Computed values

VNIBr3 in P-1, on the lattice of VNICl3 by rVV10 => mean distance to the closest neighbouring atom 2.110 Å, mean radius of the first coordination shell around the bromine site 2.494 Å
Cs₂FRbTe in P4/mmm by SevenNet-0 (machine-learned potential) => GH 6.00 GPa, polycrystalline Young's modulus (Hill) 15.91 GPa, elastic constant C11 24.68 GPa, elastic constant C12 10.23 GPa, elastic constant C13 10.97 GPa, elastic constant C33 23.07 GPa